DFT results

compound  symmetry  case  functional  result
Mo7Ti  P4/mmm  -1% biaxial strain parallel to (001)  DFT-r2SCAN  frequency of the lowest Γ-point optical mode (negative values denote imaginary frequencies) 156.8 cm^-1
AgCuSc2Se4  Cm  at 6 gigapascals  DFT-PBEsol  frequency of the lowest Γ-point optical mode (negative values denote imaginary frequencies) 67.35 cm^-1
AlCdGaSSe3  P1  +2% biaxial strain parallel to (001)  DFT-HSE06  frequency of the lowest Γ-point optical mode (negative values denote imaginary frequencies) 66.20 cm^-1
MgPd5  Cmmm  at 1.5 GPa  DFT-HSE06  frequency of the lowest Γ-point optical mode (negative values denote imaginary frequencies) 114.5 cm^-1
GeMg4Se5  I4/m  +0.5% biaxial strain parallel to (001)  DFT-r2SCAN  frequency of the lowest Γ-point optical mode (negative values denote imaginary frequencies) -52.10 cm^-1; mean high-frequency relative permittivity 9.587; directionally averaged long-wavelength refractive index 3.096
Au2Ge2Y  I4/mmm  at 6 gigapascals  DFT-PBEsol  frequency of the lowest Γ-point optical mode (negative values denote imaginary frequencies) 37.11 cm^-1
Li2O4RhTl  P2/m  -  DFT-r2SCAN  frequency of the lowest Γ-point optical mode (negative values denote imaginary frequencies) -168.1 cm^-1; mean high-frequency relative permittivity 6.150; directionally averaged long-wavelength refractive index 2.480
Ga5PAs4  I-4m2  +1.6% biaxial strain in the (001) plane  DFT-HSE06  frequency of the lowest Γ-point optical mode (negative values denote imaginary frequencies) 65.91 cm^-1
Mo4N6VZr  R3  -  DFT-PBEsol  frequency of the lowest Γ-point optical mode (negative values denote imaginary frequencies) 165.8 cm^-1; ab-plane electron-phonon resistivity at 300 K 26.71 μΩ-cm; phonon-limited resistivity along the c axis at 300 K 316.7 μΩ-cm; total EPC strength λ 0.552; electron MFP at 300 K 3.592 nm
Ni5Ag  P4/mmm  -  PET-OMat-S (machine-learned potential)  frequency of the lowest Γ-point optical mode (negative values denote imaginary frequencies) 84.96 cm^-1
KRbSe5  Cm  -  DFT-r2SCAN  frequency of the lowest Γ-point optical mode (negative values denote imaginary frequencies) 47.50 cm^-1; mean high-frequency relative permittivity 7.636; directionally averaged long-wavelength refractive index 2.763
Ag8CuNi  Cmmm  +3% biaxial strain parallel to (001)  DFT-r2SCAN  frequency of the lowest Γ-point optical mode (negative values denote imaginary frequencies) 51.20 cm^-1